Computed values

r2SCAN gives MnCoB [Fmmm] an absorption of a small sphere in water (400 to 700 nm) of 12 μm²/μm³ and an absorption of a small sphere in water (700 to 1350 nm) of 4.6 μm²/μm³.

r2SCAN gives Ba3Al2Ge2 [Immm] an absorption of a small sphere in water (400 to 700 nm) of 13 μm²/μm³ and an absorption of a small sphere in water (700 to 1350 nm) of 4.3 μm²/μm³.

r2SCAN gives Ti2TaRh3 [P4/mmm] an absorption of a small sphere in water (400 to 700 nm) of 11 μm²/μm³ and an absorption of a small sphere in water (700 to 1350 nm) of 5.0 μm²/μm³.

r2SCAN gives CuMg3O4 [Pm-3m, no. 221] an absorption of a small sphere in water (400 to 700 nm) of 8.5 μm²/μm³ and an absorption of a small sphere in water (700 to 1350 nm) of 44 μm²/μm³.

r2SCAN predicts that BiIn2TeO8 [Cmmm] has an absorption of a small sphere in water (400 to 700 nm) of 9.3 μm²/μm³ and an absorption of a small sphere in water (700 to 1350 nm) of 13 μm²/μm³.

r2SCAN predicts that La2Sc4Si3O2 [I4/mmm, no. 139] has an absorption of a small sphere in water (400 to 700 nm) of 15 μm²/μm³ and an absorption of a small sphere in water (700 to 1350 nm) of 6.2 μm²/μm³.

r2SCAN gives U5Re3C8 [P4/mbm, no. 127] an absorption of a small sphere in water (400 to 700 nm) of 12 μm²/μm³ and an absorption of a small sphere in water (700 to 1350 nm) of 4.8 μm²/μm³.

r2SCAN predicts that Mg2HfNb3N6 [C2/m, no. 12] has an absorption of a small sphere in water (400 to 700 nm) of 21 μm²/μm³ and an absorption of a small sphere in water (700 to 1350 nm) of 5.5 μm²/μm³.

r2SCAN predicts that SrLaPd2 [Amm2, no. 38] has an absorption of a small sphere in water (400 to 700 nm) of 19 μm²/μm³ and an absorption of a small sphere in water (700 to 1350 nm) of 7.9 μm²/μm³.

r2SCAN predicts that Zr3Pd2Al [P4/mmm] has an absorption of a small sphere in water (400 to 700 nm) of 18 μm²/μm³ and an absorption of a small sphere in water (700 to 1350 nm) of 5.2 μm²/μm³.

r2SCAN+rVV10 gives BiAuSe [P3m1] an absorption of a small sphere in water (400 to 700 nm) of 8.0 μm²/μm³ and an absorption of a small sphere in water (700 to 1350 nm) of 1.6 μm²/μm³.

r2SCAN predicts that Sc2PdSi3 [Cm, no. 8] has an absorption of a small sphere in water (400 to 700 nm) of 14 μm²/μm³ and an absorption of a small sphere in water (700 to 1350 nm) of 4.8 μm²/μm³.

r2SCAN predicts that Y4TiCo5 [P4/mmm, no. 123] has an absorption of a small sphere in water (400 to 700 nm) of 13 μm²/μm³ and an absorption of a small sphere in water (700 to 1350 nm) of 6.5 μm²/μm³.

r2SCAN gives UHg2 [P6/mmm, no. 191] an absorption of a small sphere in water (400 to 700 nm) of 13 μm²/μm³ and an absorption of a small sphere in water (700 to 1350 nm) of 3.5 μm²/μm³.

r2SCAN predicts that Fe3ZnAl4 [P4/mmm] has an absorption of a small sphere in water (400 to 700 nm) of 11 μm²/μm³ and an absorption of a small sphere in water (700 to 1350 nm) of 4.5 μm²/μm³.

r2SCAN+rVV10 predicts that In3Te4 [C2/m, no. 12] has an absorption of a small sphere in water (400 to 700 nm) of 13 μm²/μm³ and an absorption of a small sphere in water (700 to 1350 nm) of 4.7 μm²/μm³.

r2SCAN predicts that Ta4CoP [I422, no. 97] has an absorption of a small sphere in water (400 to 700 nm) of 12 μm²/μm³ and an absorption of a small sphere in water (700 to 1350 nm) of 3.9 μm²/μm³.

r2SCAN gives Nb6Mo5Pt [Immm] an absorption of a small sphere in water (400 to 700 nm) of 11 μm²/μm³ and an absorption of a small sphere in water (700 to 1350 nm) of 2.9 μm²/μm³.

r2SCAN gives Sr2Mg17 [R-3m, no. 166] an absorption of a small sphere in water (400 to 700 nm) of 9.8 μm²/μm³ and an absorption of a small sphere in water (700 to 1350 nm) of 2.5 μm²/μm³.

r2SCAN predicts that Sr2Pt2O7 [Fd-3m, no. 227] has an absorption of a small sphere in water (400 to 700 nm) of 6.3 μm²/μm³ and an absorption of a small sphere in water (700 to 1350 nm) of 10 μm²/μm³.

r2SCAN predicts that Nb3Pt4Al2 [C2/m] has an absorption of a small sphere in water (400 to 700 nm) of 11 μm²/μm³ and an absorption of a small sphere in water (700 to 1350 nm) of 3.3 μm²/μm³.

r2SCAN predicts that BaZn6Ge2 [P4/mmm, no. 123] has an absorption of a small sphere in water (400 to 700 nm) of 8.3 μm²/μm³ and an absorption of a small sphere in water (700 to 1350 nm) of 4.7 μm²/μm³.

r2SCAN predicts that Y2ScPt3Si4 [P-4m2, no. 115] has an absorption of a small sphere in water (400 to 700 nm) of 17 μm²/μm³ and an absorption of a small sphere in water (700 to 1350 nm) of 7.1 μm²/μm³.

r2SCAN gives ScIrSb [F-43m, no. 216] an absorption of a small sphere in water (400 to 700 nm) of 6.5 μm²/μm³ and an absorption of a small sphere in water (700 to 1350 nm) of 15 μm²/μm³.

r2SCAN predicts that Y4PtAsSe2 [P2/m, no. 10] has an absorption of a small sphere in water (400 to 700 nm) of 11 μm²/μm³ and an absorption of a small sphere in water (700 to 1350 nm) of 16 μm²/μm³.

r2SCAN predicts that La2Ir4AuSb3 [P-4m2, no. 115] has an absorption of a small sphere in water (400 to 700 nm) of 14 μm²/μm³ and an absorption of a small sphere in water (700 to 1350 nm) of 5.4 μm²/μm³.

r2SCAN predicts that Y2Pt4Ge3Si [P-4m2, no. 115] has an absorption of a small sphere in water (400 to 700 nm) of 19 μm²/μm³ and an absorption of a small sphere in water (700 to 1350 nm) of 7.6 μm²/μm³.

r2SCAN gives Sr2AgGa7 [P-4m2, no. 115] an absorption of a small sphere in water (400 to 700 nm) of 12 μm²/μm³ and an absorption of a small sphere in water (700 to 1350 nm) of 6.0 μm²/μm³.

r2SCAN predicts that Sc3Au [Pnma, no. 62] has an absorption of a small sphere in water (400 to 700 nm) of 18 μm²/μm³ and an absorption of a small sphere in water (700 to 1350 nm) of 4.7 μm²/μm³.

r2SCAN predicts that CaPtCd [Pnma, no. 62] has an absorption of a small sphere in water (400 to 700 nm) of 22 μm²/μm³ and an absorption of a small sphere in water (700 to 1350 nm) of 6.6 μm²/μm³.

r2SCAN gives ScHfRhGa [P4mm, no. 99] an absorption of a small sphere in water (400 to 700 nm) of 15 μm²/μm³ and an absorption of a small sphere in water (700 to 1350 nm) of 5.1 μm²/μm³.

r2SCAN gives Mg2RhBi [P4/mmm, no. 123] an absorption of a small sphere in water (400 to 700 nm) of 23 μm²/μm³ and an absorption of a small sphere in water (700 to 1350 nm) of 3.1 μm²/μm³.